Simulation summary

| Compound | Space group | Case | Method | Remark | Result |
|---|---|---|---|---|---|
| a-SiO2 with an OH site density of 4.1 sites/nm² | - | trimethylaluminium adsorbed on a full inhibitor layer of bis(dimethylamino)dimethylsilane (bound by SiMe2(NMe2)2 + H* → SiC4H12N* + C2H7N; 2.1 per nm²), less one molecule per cell,, 1.45 nm² supercell, gas pressure 10 Pa | transition-state theory on ωB97M-V//r2SCAN+rVV10 | not checked against measurements; one patch of a glass that a learned potential made; the reference layer relaxed to a lower form; the slab has a lower form; with estimated vibrations | log10 of the fractional coverage of physisorbed or chemisorbed intact molecules in equilibrium with the gas at 250 °C, not counting reactions -2.4 |
| wurtzite GaN co-doped with Zn (25% of cation sites) and Si (25% of cation sites) | - | unstressed single-domain crystal, disorder represented by a single Ga24Zn12Si12N48 quasirandom cell | HSE06 hybrid DFT | the same calculation in r2SCAN+rVV10 missed its lab check | piezoelectric tensor component d33 2.6 pm/V; piezoelectric tensor component d31 -1.3 pm/V; piezoelectric tensor component d15 -2.6 pm/V; thin-film piezoelectric coefficient d33,f along c, substrate-clamped 1.95 pm/V |
| Pt(111) with one Pt atom 4.6 Å below the surface replaced by Mo | - | - | BEEF-vdW on rescaled rev-vdW-DF2 geometries | the same calculation in rev-vdW-DF2 missed its lab check on pure metals | E_sub (Mo replacing Pt, solid Mo and Pt as references) -1.67 eV |
| gas-phase reaction CH3C(O)OH + Si(NH2)4 → NH3 + Si(NH2)3(OC(O)(CH3)) | - | second reactant: a molecular model of an amino group; surface modeled: silicon nitride | transition-state theory with Eckart tunneling on CCSD(T)//ωB97X-D3(BJ) | not checked against measurements; overstated, as the saddle lies below the reactants | log10 k at 100 °C (high-pressure limit, k in cm³ molecule⁻¹ s⁻¹) -13.6; log10 k at 200 °C (high-pressure limit, k in cm³ molecule⁻¹ s⁻¹) -13.9; log10 k at 300 °C (high-pressure limit, k in cm³ molecule⁻¹ s⁻¹) -14.1; log10 k at 400 °C (high-pressure limit, k in cm³ molecule⁻¹ s⁻¹) -14.2 |
| 2nd TS of Ga-N scission in GaN wet etching (etchant NH3, water solvent, cluster model Ga(OH)2(H2O)-NHGa(OH)2(H2O)) | - | 3 further explicit waters, etchant at 1 mol/L, a path on which the metal first binds the new group; at this point: Ga-N breaks | ωB97M-V/SMD//B3LYP-D4 | - | WBI of the Ga–N bond to the leaving group 0.10; charge of the central Ga in Knizia's intrinsic atomic orbital scheme 1.31 e; charge of the departing N atom in the intrinsic atomic orbital basis -0.99 e |
| N at the Σ3 (110) twist grain boundary in bcc Mo | - | one solute atom per 0.84 nm² | RPBE | only its sign in r2SCAN was checked against measurements | ΔW_sep per solute atom (Rice-Wang), solute at the most stable site of either fracture surface, negative for embrittlement -1.19 eV |
| tetragonal BaTiO3 | P4mm | Ge on Ba's site, with the pure elements as reservoirs | r2SCAN with HSE06 band edges | the perfect host is probably unstable at 0 K; not checked against measurements | ΔHf (EF = E_VBM + Eg/2) 5.07 eV; thermodynamically stable charge state at EF = E_VBM + Eg/2 1 e |
| CoSi2(111) (bare, Si-Co-Si termination) | - | full inhibitor layer of butanethiol (bound by BuSH → C4H9S* + H*), 3.6 molecules per nm² in a 1.10 nm² surface cell | r2SCAN+rVV10 | - | work function (WF) 3.21 eV |